First-principles data

Q: What does DFT (r2SCAN) give for an O atom (bonded to 3 Ga; 3.54 Å from the defect) at an O vacancy (charge +2; the missing O was bonded to 2 Ga and 1 Zn; nearest metals Ga at 1.8 Å, Zn at 2.5 Å, Ga at 2.6 Å, Ga at 2.7 Å and Ga at 3.4 Å) in amorphous Ga-Zn mixed oxide with a molar Ga-to-Zn ratio of 1:1 (remark: not checked against measurements; a learned potential made the glass; includes a lasting rearrangement of the glass; without the cell's charged background, about 0.2 eV higher per unit of positive charge; with the core hole its sign may differ)?
A: The initial-state O 1s binding energy relative to the average for oxygen in the defect-free film is 0.33 eV and the initial-state O 1s core-level shift (CLS) from the same atom's binding energy in the pristine structure is 0.05 eV.

Q: What does DFT (r2SCAN) give for an O atom (bonded to 3 Ga; to 2 Ga and 1 Zn without the defect; 1.46 Å from the defect) at an O vacancy (charge +2; the missing O was bonded to 3 Ga; nearest metals Ga at 1.6 Å, Ga at 2.1 Å, Ga at 2.7 Å, Ga at 2.7 Å and In at 3.2 Å) in a-InGaZnO₄ (cooling rate 3 K/ps) (remark: not checked against measurements; a learned potential made the glass; includes a lasting rearrangement of the glass; without the cell's charged background, about 0.2 eV higher per unit of positive charge; with the core hole its sign may differ)?
A: The initial-state O 1s binding energy relative to the average for oxygen in the defect-free film is 0.53 eV and the initial-state O 1s core-level shift (CLS) from the same atom's binding energy in the pristine structure is 0.29 eV.

Task: estimate the DFT (r2SCAN) result for an O atom (bonded to 3 In; 3.74 Å from the defect) at interstitial H (charge -1; as a hydroxyl; nearest metals In at 2.6 Å, In at 2.8 Å, In at 2.8 Å, In at 2.8 Å and In at 2.8 Å) in amorphous In-Zn mixed oxide with a molar In-to-Zn ratio of 5:1 (remark: not checked against measurements; a learned potential made the glass; it may ionize in a larger cell; metals trap two of the electrons, and in HSE06 such forms are almost never as stable as charge +1; includes a lasting rearrangement of the glass; without the cell's charged background, about 0.2 eV higher per unit of positive charge; with the core hole its sign may differ).
Answer: initial-state O 1s binding energy relative to the average for oxygen in the defect-free film -0.62 eV and initial-state O 1s core-level shift (CLS) from the same atom's binding energy in the pristine structure -0.04 eV

Q: What does DFT (r2SCAN) give for an O atom (bonded to 3 Ga; 2.82 Å from the defect) at an O vacancy (charge +2; the missing O was bonded to 1 In and 2 Ga; nearest metals Ga at 2.2 Å, In at 2.3 Å, Ga at 2.7 Å, Ga at 2.9 Å and Ga at 3.3 Å) in amorphous In-Ga mixed oxide with a molar In-to-Ga ratio of 1:5 (remark: not checked against measurements; a learned potential made the glass; without the cell's charged background, about 0.2 eV higher per unit of positive charge; with the core hole its sign may differ)?
A: The initial-state O 1s binding energy relative to the average for oxygen in the defect-free film is 0.52 eV and the initial-state O 1s core-level shift (CLS) from the same atom's binding energy in the pristine structure is 0.48 eV.